First-principles data

Sr2ZnTaO6 (space group P21/c)
functional: hybrid DFT (HSE06)
calculated gap of one spin: 6.26 eV

Ca2Mg3Cu2Ga (space group Cm)
functional: DFT (r2SCAN)
shear modulus: 22.3 GPa
Young's modulus: 56.7 GPa
Poisson ratio: 0.27
density: 3.32 g/cm³
hydrostatic bulk modulus: 40.1 GPa
universal anisotropy index: 1.4

intermetallic Sc4FeGa12 (space group Im-3m)
functional: DFT (r2SCAN)
permittivity at 633 nm (ε1): -3.6
permittivity at 633 nm (ε2): 23

Y2NiSi (space group Amm2)
functional: DFT (r2SCAN)
volume: 21 Å³ per atom